Crystal & System & Functional & Remark & E(TS) − E(adsorbed reactants) [eV] & TS energy relative to isolated reactants [eV] & Transition-state energy relative to the adsorbed products [eV] \\
\hline
hydroxylated α-cristobalite SiO$_2$(101) (single silanols, 4.9 OH/nm²) & reaction O-SiH2(NHtBu)* + H2O2 → O-SiH(NHtBu)(OH)* + H2O (oxidant's insertion; following O-H* + SiH2(NHtBu)2 → O-SiH2(NHtBu)* + tBuNH2; the grafted Si is bonded to one O of the surface), lateral cell size 1.63 nm² & r2SCAN+rVV10 & not checked against measurements & 1.13 & 0.37 & 5.92 \\